Computed values

Formula	Space group	Case	Functional	Remark	Defect formation energy [eV]
In₅Al₃Sb₈	Cm, no. 8	neutral vacant Sb site (site 5 of 8), vs. pure elements, 48 atoms/cell	LDA	doubtful: it includes the strain energy of another functional's geometry	2.51
Sr₂SiS₄	Ama2, no. 40	neutral interstitial Li, vs. pure elements, 28 atoms/cell	LDA	doubtful: it includes the strain energy of another functional's geometry	0.14
Ag3MnP2O8	P-1	neutral Ag vacancy (5-fold site), 42-atom cell, from the pure elements	HSE	-	1.16
Sc₂Bi₃SbTe₉	P1, no. 1	neutral vacant Bi site (site 3 of 3), vs. pure elements, 30 atoms/cell	SevenNet-0+D3(BJ) (machine-learned potential)	-	1.31
Cd₅Se₂Te₃	Imm2, no. 44	neutral Te on the Se site, vs. pure elements, 30 atoms/cell	GGA-PBEsol	-	0.37
Ba₂Pd₆AlB	C2/m, no. 12	neutral Ba interstitial, vs. pure elements, 30 atoms/cell	HSE	doubtful: it includes the strain energy of another functional's geometry	2.75
PtNi₃Al₄	I4/mmm, no. 139	neutral vacant Pt site, vs. pure elements, 32 atoms/cell	HSE	doubtful: it includes the strain energy of another functional's geometry	2.36
Pt4Pd3Al	I4/mmm	neutral Pd vacancy (next to 4 Al and 8 Pt), 32-atom cell, from the pure elements	SG4	doubtful: it includes the strain energy of another functional's geometry	1.61